Simulation summary

formula, system, method, remark, result
one Xe atom on free-standing monolayer h-BN with a triangular 16-atom hole (ten B and six N) whose 12 rim atoms are replaced by O, "after relaxation the defect differs on its two sides, one called upper", RPBE-D3(0) on r2SCAN+rVV10 geometries, r2SCAN+rVV10 missed its lab check on the few such cases measured, "physisorption adsorption energy at the upper-surface minimum, negative if favorable -0.153 eV"
adsorbate-free InAs(110), "reaction As2(g) → As2* (adsorption of a growth species), cell cross-section 1.57 nm² parallel to the surface", RPBE//r2SCAN+rVV10, not checked against measurements; includes a rearrangement of the surface, energy of the adsorbed system relative to the separated surface and adsorbate -0.32 eV
atomic Cl on the Mo/Si-terminated tetragonal MoSi2(110) surface, "chlorine coverage of 1.9 nm⁻², most stable position", BEEF-vdW on rescaled rev-vdW-DF2 geometries, the same calculation in rev-vdW-DF2 missed its lab check on pure metals, "adsorption energy of Cl referenced to gaseous HCl minus ½ H2, negative if exothermic -1.32 eV"
atomic P on the Si-terminated IrSi(011) surface, "axes b < a < c, 1.3 P atoms/nm², most stable site", rev-vdW-DF2, this method missed its lab check on pure metals, "ΔE_P = E(P*) + (3/2) E(H2, gas) − E(*) − E(PH3, gas) -0.99 eV"
atomic Cl adsorbate on the Si-terminated TaSi2 (10-12) facet, "chlorine coverage of 1.0 nm⁻², most stable position", rev-vdW-DF2, this method missed its lab check on pure metals; a host atom moved far off its site, "adsorption energy of Cl referenced to gaseous HCl minus ½ H2, negative if exothermic -1.37 eV"
one helium atom on suspended monolayer 1H-MoSe2 with a single top-side selenium vacancy, -, RPBE-D3(0) on r2SCAN+rVV10 geometries, r2SCAN+rVV10 missed its lab check on the few such cases measured, "physisorption adsorption energy at the upper-surface minimum, negative if favorable -0.031 eV"
adsorbate-free GaSb(110), "reaction As4(g) → As4* (adsorption of a growth species), cell cross-section 1.58 nm² parallel to the surface", rev-vdW-DF2//r2SCAN+rVV10, not checked against measurements, energy of the adsorbed system relative to the separated surface and adsorbate -0.71 eV
P adatoms on the ferromagnetic Ni(111) face, "phosphorus coverage of 2.1 nm⁻², most stable position", BEEF-vdW on rescaled rev-vdW-DF2 geometries, the same calculation in rev-vdW-DF2 missed its lab check on pure metals, "ΔE_P = E(P*) + (3/2) E(H2, gas) − E(*) − E(PH3, gas) -1.41 eV"